First-principles data

formula & space group & system & method & WF [eV] \\
\hline
As2MnNb & P-3m1, trigonal & (11-20)-oriented surface, thickness t = 5.1 Å & DFT (PBEsol) & 4.6 \\